First-principles data

| compound | space group | case | theory | remark | result |
|---|---|---|---|---|---|
| Y2Mg | I4/mmm | - | LDA (VWN) | - | density of states within about 0.2 eV of the Fermi level 1.504 states/eV per atom; mean Fermi velocity 1.960 10⁵ m/s |
| CrCs2ClBr5 | I4mm | (001)-plane biaxial strain: +2.4% | DFT-r2SCAN | - | density of states within about 0.2 eV of the Fermi level 1.347 states/eV per atom; spin polarisation near the Fermi level 59.29 %; largest spin moment on one atom 2.844 μB; energy relative to the unstrained cell 2.533 meV/atom; mean in-plane stress, positive in tension 0.247 GPa |
| In2AgAu2Pd3 | R3m | - | DFT-r2SCAN | - | density of states within about 0.2 eV of the Fermi level 0.336 states/eV per atom |
| InTa2 | I4/mmm | - | AM05 | - | density of states within about 0.2 eV of the Fermi level 0.708 states/eV per atom; mean Fermi velocity 3.973 10⁵ m/s |
| InSnBa2 | Cm | ε_[100] = -1.5%, uniaxial | HLE17 | - | density of states within about 0.2 eV of the Fermi level 0.696 states/eV per atom; mean Fermi velocity 3.252 10⁵ m/s |
| W2VSe4Te2 | P3m1 | - | rVV10 | - | density of states within about 0.2 eV of the Fermi level 0.238 states/eV per atom; spin polarisation near the Fermi level -12.93 %; largest spin moment on one atom 0.847 μB |
| TaScP2 | P4/mmm | using the ScZrP2 cell parameters | TPSS | - | density of states within about 0.2 eV of the Fermi level 0.549 states/eV per atom; mean Fermi velocity 6.299 10⁵ m/s |
| Sn2Mn2Tm | I4/mmm | using the TmMn2Ge2 cell parameters | PBEsol+U+SOC | - | density of states within about 0.2 eV of the Fermi level 0.992 states/eV per atom; largest spin moment on one atom 1.970 μB; largest orbital moment on one atom, in size 2.154 μB |
| Al4CuCo3 | P4/mmm | ε_[100] = +2.4%, uniaxial | DFT-r2SCAN | - | density of states within about 0.2 eV of the Fermi level 0.409 states/eV per atom; energy relative to the unstrained cell 4.557 meV/atom; uniaxial stress, positive in tension 4.901 GPa |
| Ni4Pt3Fe | Immm | - | DFT (LDA) | - | density of states within about 0.2 eV of the Fermi level 1.244 states/eV per atom; spin polarisation near the Fermi level -51.52 %; largest spin moment on one atom 2.991 μB |
| PdV2Ta6 | Immm | - | DFT-PBEsol | - | density of states within about 0.2 eV of the Fermi level 0.858 states/eV per atom |
| VAuS2 | R-3m | at 5 GPa | DFT-r2SCAN | - | density of states within about 0.2 eV of the Fermi level 0.448 states/eV per atom; mean Fermi velocity 3.726 10⁵ m/s |
| V3Co | Pm-3n | -3% uniaxial strain along [001] | DFT-HSE06 | - | density of states within about 0.2 eV of the Fermi level 0.351 states/eV per atom; energy relative to the unstrained cell 14.71 meV/atom; uniaxial stress, positive in tension -13.27 GPa |
| CuPd2Pt | P4/mmm | - | DFT-r2SCAN | - | density of states within about 0.2 eV of the Fermi level 0.893 states/eV per atom; mean Fermi velocity 4.063 10⁵ m/s; shear modulus (Hill average) 57.39 GPa; Young's modulus (Hill average) 157.2 GPa; elastic constant C11 246.9 GPa; elastic constant C12 163.7 GPa |
| Pt4Ag3 | I4/mmm | - | DFT-r2SCAN | - | density of states within about 0.2 eV of the Fermi level 0.951 states/eV per atom |
| Au4Pt2Ca | I4/mmm | ε_[110] = +1.2%, uniaxial | DFT-r2SCAN | - | density of states within about 0.2 eV of the Fermi level 0.383 states/eV per atom; energy relative to the unstrained cell 1.335 meV/atom; uniaxial stress, positive in tension 1.794 GPa |
| InLi6Ba2 | P-3m1 | [0001] axis strained by +3%, remaining dimensions unchanged | DFT-HSE06 | doubtful: the k-mesh, or the interpolation on it, may be too coarse | density of states within about 0.2 eV of the Fermi level 0.417 states/eV per atom; energy relative to the unstrained cell 1.373 meV/atom; uniaxial stress, positive in tension 0.632 GPa |
| molybdenum oxydibromide | C2/m | (100)-plane biaxial strain: +2.4% | r²SCAN+rVV10 | - | density of states within about 0.2 eV of the Fermi level 0.409 states/eV per atom; energy relative to the unstrained cell 20.15 meV/atom; mean in-plane stress, positive in tension 6.008 GPa |
| ZnAuRhV | I-4m2 | using the TaRhAuZn cell parameters | DFT-r2SCAN | - | density of states within about 0.2 eV of the Fermi level 0.688 states/eV per atom; mean Fermi velocity 3.371 10⁵ m/s; spin polarisation near the Fermi level 47.53 %; largest spin moment on one atom 2.074 μB |
| Ru3NbTa2 | P4/mmm | at 5 GPa | DFT (LDA) | - | density of states within about 0.2 eV of the Fermi level 0.721 states/eV per atom |
| Ni2KS2 | I4/mmm | - | PBEsol+SOC | - | density of states within about 0.2 eV of the Fermi level 1.151 states/eV per atom |
| Ga2IrHf6 | P-62m | at 8 GPa | DFT-HSE06 | - | density of states within about 0.2 eV of the Fermi level 0.685 states/eV per atom |
| Sn2Pt4MgSr | R-3m | ε_[0001] = +1%, uniaxial | v2-sregTM | - | density of states within about 0.2 eV of the Fermi level 0.355 states/eV per atom |
| lithium hexafluoromolybdate(IV) | P312 | (0001)-plane biaxial strain: -0.5% | DFT-PBEsol | - | density of states within about 0.2 eV of the Fermi level 0.860 states/eV per atom; spin polarisation near the Fermi level 100 %; largest spin moment on one atom 1.678 μB; energy relative to the unstrained cell 0.366 meV/atom; mean in-plane stress, positive in tension -0.456 GPa |
| Ba2CaTaO6 | C2/m | +0.5% biaxial strain in the (001) plane | BLYP | - | density of states within about 0.2 eV of the Fermi level 0.940 states/eV per atom |
| GaAu2Mn | Fm-3m | - | DFT-r2SCAN | - | density of states within about 0.2 eV of the Fermi level 0.367 states/eV per atom; mean Fermi velocity 9.217 10⁵ m/s; spin polarisation near the Fermi level -23.57 %; elastic constant C11 117.5 GPa; elastic constant C12 120.0 GPa; elastic constant C44 35.95 GPa |
| AlZr4 | I4/mmm | - | optB88-vdW | - | density of states within about 0.2 eV of the Fermi level 1.172 states/eV per atom |
| Ag5Ti2 | R-3m | at 12 GPa | DFT-PBEsol | - | density of states within about 0.2 eV of the Fermi level 0.562 states/eV per atom |
| GaAg8 | I4/mmm | - | vdW-DF2 | doubtful | density of states within about 0.2 eV of the Fermi level 0.341 states/eV per atom |
| InAuNiPd | Pmmm | - | rev-vdW-DF2 | - | density of states within about 0.2 eV of the Fermi level 0.266 states/eV per atom |
| Ni3As2Te2 | C2/m | - | WC | doubtful: the average over energy may be far from the value at the Fermi level itself, and can even change the other way | density of states within about 0.2 eV of the Fermi level 0.568 states/eV per atom |
| CoCuMn2Se4 | P-42m | - | DFT-r2SCAN | doubtful: it relaxed to a cell whose proportions differ from the given one's by over 8% | density of states within about 0.2 eV of the Fermi level 0.372 states/eV per atom; spin polarisation near the Fermi level 95.87 %; largest spin moment on one atom 4.304 μB |